Formula	Space group	System	Method	Remark	E_surf [J/m^2]
chromium gallium carbide MAX phase(11-20) slab	-	d_slab = 4.3 Å	PBEsol	doubtful	2.78
CoGe3Hf3Pd2(010) slab	Amm2	d_slab = 11.8 Å	MACE-MPA-0 (machine-learned potential)	-	1.95
rubidium hexafluoroantimonate (RbSbF6)	R-3	(11-20) surface plane, d_slab = 11.6 Å	r2SCAN	-	0.12
L12 FeNi3(111) slab	-	d_slab = 4.0 Å	EAM (force field)	-	1.74
Ta2Zr(100) slab	I4/mmm	d_slab = 5.0 Å	WC	doubtful: it includes the strain energy of another functional's geometry	2.32
iron diantimonide (FeSb2)	Pnnm	(010) surface plane, d_slab = 12.9 Å	PBEsol	doubtful	1.27
In2NP(11-20) slab	P3m1	d_slab = 3.8 Å	PBE+D3(BJ)	doubtful: it includes the strain energy of another functional's geometry	0.62
AuIn2Ni3(100) slab	I4mm	d_slab = 5.8 Å	MACE-MPA-0 (machine-learned potential)	-	1.06
ordered In0.5Al0.5Sb(11-20) slab	P3m1	d_slab = 6.7 Å	PBEsol	-	0.48
vanadium-gallium (V3Ga)	Cmmm	(010) surface plane, d_slab = 8.3 Å	PW91	-	1.76
α-zirconium monosilicide(010) slab	-	d_slab = 7.6 Å	PET-MAD-S 1.6 (machine-learned potential)	-	1.98
ordered HfTa0.5Nb0.5C2(110) slab	P4/mmm	d_slab = 4.6 Å	RPBE	doubtful: it includes the strain energy of another functional's geometry	1.64
ZrTiSi4	Amm2	(010) surface, 9.0 Å film	r2SCAN	-	2.03
Fe2PdPt(110) slab	Pmmm	d_slab = 8.7 Å	PBEsol	-	2.06
NiSi2Zr(010) slab	Pmn21	d_slab = 11.3 Å	revPBE	doubtful: it includes the strain energy of another functional's geometry	1.96
chalcopyrite BeSiAs2	I-42d	(110) surface, 11.3 Å film	MACE-MPA-0 (machine-learned potential)	-	0.82
AgCuIn4(100) slab	I422	d_slab = 13.5 Å	PET-MAD-S 1.6 (machine-learned potential)	-	0.60
CIn2Te(11-20) slab	R3m	d_slab = 8.0 Å	PET-OMat-S (machine-learned potential)	-	0.37
NbAs2	C2/m	(100) surface, 4.1 Å film	LDA	doubtful: it includes the strain energy of another functional's geometry	1.38
B2 NiAl	Pm-3m	(110) surface, 8.2 Å film	MACE-MPA-0 (machine-learned potential)	-	1.56
NiPdSi2(001) slab	P21/m	d_slab = 17.5 Å	LDA	doubtful: it includes the strain energy of another functional's geometry	2.15
Au5Ag	C2/m	(110) surface, 10.9 Å film	r2SCAN	doubtful: it includes the strain energy of another functional's geometry	1.12
AgAuTe	Cmcm	(100) surface, 6.6 Å film	PBEsol+D3(BJ)	doubtful: it includes the strain energy of another functional's geometry	0.69
ordered PbS0.5Se0.5(11-20) slab	R-3m	d_slab = 8.5 Å	PBEsol	-	0.35